Computed values

| formula | space group | system | theory | remark | result |
|---|---|---|---|---|---|
| elementary step SiCl4* → SiCl3* + Cl* on the Si termination of tetragonal WSi2(112) at 7.2 nm⁻² N precoverage | - | slab cell with a surface area of 1.24 nm² | rev-vdW-DF2 | this method missed its lab check on clean surfaces' barriers; the barrier may be too high, as the path starts above the reactants' lowest state; the saddle has no imaginary mode on a rigid slab; the surface itself rearranges; the layer rearranges into a higher form than its reference, and a lower one may exist; the clean surface's value is doubtful | transition-state destabilization relative to the clean surface, both energies referenced to the gas (positive = less stable) 0.80 eV |
| HfZrO4 | Pc, No. 7 | (Ti_Hf–Al_Zr) defect complex, polar orthorhombic phase, Hf and Zr in alternate (001) planes, charge -2, spin 1/2, about C1 symmetry, nucleus: Al with 6 O at 1.91 to 2.12 Å, part of the defect, 4.11 Å from the atom with the most spin | r²SCAN on HSE06 geometries | the isotropic part lacks core polarization | a_iso(²⁷Al) 0.42 MHz; b(²⁷Al) = (A∥ − A_iso)/2 0.28 MHz |
| amorphous Ga-Zn oxide (Ga:Zn = 5:1) | - | Ga atom (bonded to 5 O; to 6 O without the defect; 3.11 Å from the defect) at interstitial H (charge -1; as H on metal; nearest metals Zn at 1.7 Å, Ga at 1.7 Å, Zn at 2.5 Å, Ga at 2.9 Å and Ga at 3.1 Å) | LAK on r²SCAN geometries | such values missed their lab check; a learned potential made the glass; usually not the lowest form at this charge | nuclear quadrupole coupling constant C_Q of ⁷¹Ga 29.7 MHz |
| elementary step SiBrN(CH3)2* → N(CH3)2* + SiBr* over Mo/Si-terminated MoSi2(110) (tetragonal phase) | - | - | rev-vdW-DF2 | - | breaking N-Si bond distance at the TS 2.66 Å; rigid-slab imaginary frequency at the first-order saddle point, given as a positive number 145 cm^-1; Q_ads^TS (Bader, net) -0.64 e; ZPE(TS) − ZPE(reactant state) -0.07 eV |
| rutile TiO2 with 2 In for Ti and 1 O vacancy in 24 formula units | - | lowest arrangement found, stress-free, space group P1, the ideal rutile cell's axes a ≤ b | r²SCAN+rVV10 | not checked against measurements; the rutile cell can't hold a distortion that may lower it; the cell is polar, so this may be a frozen ferroelectric's response; undoped rutile TiO2 comes out much too soft; includes local shifts around the defects | ionic polarisation (point-charge model, formal valences) 1.5 μC/cm2 |
| (001)-oriented polar orthorhombic Hf0.5Zr0.5O2 (space group Pca2_1) between short-circuited (110)-oriented molybdenum electrodes | - | 8 cation planes thick, ordered alloy, bcc Mo strained to fit the film, abrupt single-domain model, polarization counted from cubic fluorite, with Pt in place of the metal of the electrode's first plane at its top interface, polarized away from the top interface, planes counted from the interface that the polarization points away from | r²SCAN+rVV10 | not checked against measurements; an electrode reconstructed | mean QTAIM charge of the cations in cation plane 7 2.66 e; mean QTAIM charge of the cations in cation plane 8 2.29 e |
| α-cristobalite SiO2(101) slab bearing 4.9 single silanols (≡Si-OH) per square nanometer of surface | - | band of the bend of OH bonded to Si (mixed with the rock of CH3 bonded to N; the higher in wavenumber of 2 such; one mode per cell) at the reacting site after the step O-HfCl3* + MeNH2 → O-HfCl2(NHMe)* + HCl (earlier: HfCl4 binds at O-H and loses Cl as HCl), 1.6 nm² per periodic cell | r²SCAN+rVV10 | not checked against measurements; the product may have lower forms | per-cell infrared absorption intensity for light polarized normal to the surface 12 km/mol |
| AlH2(EtCp) adsorbed on Al/Ru-terminated RuAl(110) | - | - | detailed balance with unit sticking on RPBE//rev-vdW-DF2 | the same calculation in rev-vdW-DF2 missed its lab check on binding energies; an adsorbate's ring lies on the surface, and has nearly left its metal | log10 of the desorption rate constant in s⁻¹ at 200 °C -6.7; log10 of the desorption rate constant in s⁻¹ at 300 °C -2.1; log10 of the desorption rate constant in s⁻¹ at 400 °C 1.1 |
| diamond cubic Si | Fd-3m, No. 227 | (Zn_Si–Sn_Si) defect complex, most stable geometry for each charge state | hybrid DFT (HSE06) | - | change in charged-state formation energy at EF = VBM, q = -1, hydrostatic ΔV/V = -1.5% 122 meV; change in charged-state formation energy at EF = VBM, q = -1, hydrostatic ΔV/V = +1.5% -122 meV; E_f(ε) − E_f(0) for charge state q = -1 with EF at the VBM, biaxial strain ε = -2% in the (001) plane, most favorable orientation 54 meV; E_f(ε) − E_f(0) for charge state q = -1 with EF at the VBM, biaxial strain ε = +2% in the (001) plane, most favorable orientation -415 meV; formation energy at -1% strain under [110] uniaxial stress relative to the unstrained crystal, charge state -1, energetically most favourable orientation, Fermi level at the valence band maximum -69 meV; formation energy at +1% strain under [110] uniaxial stress relative to the unstrained crystal, charge state -1, energetically most favourable orientation, Fermi level at the valence band maximum -119 meV |
| HfO2(-111) (monoclinic, chlorinated surface, 9.2 Cl/nm²) | - | top Hf atom (originally bonded to 4 O and 3 Cl) carrying 4 OiPr (the surface has 4 Cl fewer), 1.31 nm² slab cell | r²SCAN+rVV10 | a state may be metastable; includes the strain of a crowded layer | Bader partial charge on the hafnium atom 2.67 e; total ligand charge from Bader analysis -2.59 e; outward displacement Δz of the hafnium atom 2.71 Å; shortest Hf–surface bond length 2.16 Å; no. of Hf-surface bonds left 1 |
| H2O2/NH3 oxidation of the Si-Si bond in SiH(OSiH3)(SiH3)-SiH3, a cluster model of the native oxide on silicon, in water | - | 3 extra waters included explicitly, relative to the preassociated etchant at 1 M, multistep oxidation path | PBE0-D3(BJ)/SMD//B3LYP-D4 | this method missed its lab check; the change with temperature is unreliable | log₁₀(k_TST/s⁻¹) per bond (80 °C, [preassociated etchant] = 1 M) 5.3 |
| amorphous InGaZnO_x (In/Ga/Zn molar ratio 2/1/1) | - | O atom (neighbours Zn at 1.93 Å (which has 3 O), In at 2.07 Å (4 O), In at 2.14 Å (6 O); 2.59 Å from the defect) at an O vacancy with one H 2.0 Å away (charge 0; as H on metal; the missing O was bonded to 1 In, 1 Ga and 1 Zn; the metals nearest to the vacant site are Ga at 1.7 Å, In at 2.3 Å, Zn at 2.6 Å, Zn at 2.9 Å and Ga at 3.4 Å) | LAK on r²SCAN geometries | a learned potential made the glass; this form is never the stable one in HSE06 | atomic s spin population ρs in the PAW sphere 0.003 electrons; p-projected spin density integrated over the atomic PAW sphere 0.058 electrons |
| clean α-Al2O3(1-102) slab | - | C atom (bonded to 2 H, C and S) of intact adsorbed EtSH, adsorption density 0.82 nm⁻² | HSE06 ΔSCF on r²SCAN+rVV10 geometries | its lab check passed, but had no case like this; at best metastable, as a reacted form is lower | C 1s BE (vs. E_vac of the adsorbate-free surface, one-point calibration to experiment) 291.40 eV |
| 2H-MoS2 | P6_3/mmc, No. 194 | (O_S–O_S) defect complex, 2H polytype, at the measured lattice, charge 0, D3h symmetry, atom: one of the defect's two O, with 3 Mo and 1 O as neighbours | DFT (r2SCAN) | - | maximum eigenvalue of the atom's 3×3 on-site Hessian block (all other atoms frozen) 19.4 eV/Å²; self-force constant along the middle principal axis with the rest of the lattice frozen 12.1 eV/Å²; on-site IFC (softest axis, other atoms fixed) 11.9 eV/Å² |
| Si-C oxidation in Si(OSiH3)2(OH)-CH3 (carbon-doped oxide low-k cluster model) by H2O2 with F⁻, aqueous | - | 3 extra waters included explicitly, relative to the preassociated etchant at 1 M, multistep oxidation path | r²SCAN-D4/SMD//B3LYP-D4 | this method missed its lab check | reactant-complex free energy at 25 °C, referenced to the free reactants 11.0 kJ mol⁻¹; free energy of the adduct intermediate relative to the isolated reactants at 25 °C 66.0 kJ mol⁻¹; ΔG(TS2) relative to separated reactants at 25 °C, C–O forms, Si–C breaks, O–O breaks and H transfers 106.9 kJ mol⁻¹; Gibbs energy ΔG of the post-reactive complex relative to the reactants at infinite separation (25 °C) -327.7 kJ mol⁻¹ |
| tetragonal SrTiO3(001) with TiO2 termination, initially bare, after uptake of 5.0 HCl/nm² | - | 1.21 nm² slab cell | r²SCAN+rVV10 | a rebuilt layer, which a real surface needn't reach | average Bader charge, before surface modification, on surface Ti atoms that receive 1 added Cl 2.29 e; mean Bader charge of surface Ti bonded to 1 added Cl, after modification 2.29 e; starting mean length of the surviving Ti–O back bonds at surface Ti to which 1 added Cl will be bonded 1.923 Å; mean bond distance from surface Ti carrying 1 added Cl to its back-bonded O neighbours, intact bonds, after modification 1.944 Å |